With r2SCAN+U, we obtain for CrMoF6 (space group R-3) (at 600 K) a cutoff frequency for 50% of the phonon heat transport in 100 nm grains of 74 cm^-1 and a cutoff frequency for 90% of the phonon heat transport in 100 nm grains of 247 cm^-1.

Calculations on Bi2Te3 (bismuth telluride) (space group P-3m1) with r2SCAN+SOC (remark: The undoped crystal's own electrons and holes change the coefficient by 10 μV/K or more up to 10¹⁹ per cm³ at 300 K, up to 10²⁰ at 600 K and up to 10²⁰ at 900 K, and the second set's often at heavier doping and lower temperature too. Those values, of which some even have their sign reversed, hang on the gap, and on giving electrons and holes the same relaxation time. r2SCAN usually makes a gap too narrow. HSE06 gives these bands a gap of 0.11 eV) yield an intrinsic electrical conductivity divided by the relaxation time at 300 K of 0.43 ×10¹⁸ per Ω m s, an intrinsic electrical conductivity divided by the relaxation time at 600 K of 2.5 ×10¹⁸ per Ω m s and an intrinsic electrical conductivity divided by the relaxation time at 900 K of 5.2 ×10¹⁸ per Ω m s.